DFT results

According to r2SCAN meta-GGA, a (001)-oriented surface of NbPtSi in Pnma (11.0 Å thick) has a surface formation energy of 2.3 J/m^2.
At the DFT-LDA level, a (311)-oriented surface of ScRh3 in Pm-3m (3.5 Å thick) shows a DOS near EF (about ±0.2 eV) of 1.832 states/eV per atom.
At the DFT (PBEsol) level, the (100) surface of ZnAl in P4/nmm (7.0 Å film) (remark: doubtful) shows a DOS near EF (about ±0.2 eV) of 0.415 states/eV per atom.
According to DFT (PBEsol), Ga2ScAl3N4P2 in Cm has a computed energy gap of 0.0 eV.
According to HSE06 hybrid DFT, a (100)-oriented surface of RbLiWO4 in I-4 (8.6 Å thick) has a conduction band minimum below the vacuum level of 2.2 eV.
According to DFT (PBEsol), a (10-10)-oriented surface of La3RhPt2In3 in P-62m (19.9 Å thick) has a surface formation energy of 1.2 J/m^2.
At the r2SCAN meta-GGA level, Cl at the O position (site 6 of 6) in CaLaFeSnO6 in Pc (1 out of 24) (remark: not the ground state) shows a unit-cell parameter a of 5.608 Å, a b of 5.763 Å, a cell parameter along the c axis of 9.683 Å, a mean distance between the dopant and its 2 nearest neighbours of 2.402 Å and a volumetric strain based on volume per atom of 3.311 %.
At the r2SCAN meta-GGA level, a (010)-oriented surface of La3Rh2In3 in C2/m (7.2 Å thick) shows a surface formation energy of 1.1 J/m^2.